r2SCAN with HSE06 band edges run on zirconium silicate (ZrSiO4) [I4_1/amd, No. 141], Zr self-interstitial, at the defect's most favorable μ limit finished: defect formation enthalpy with the Fermi energy at midgap = 4.06 eV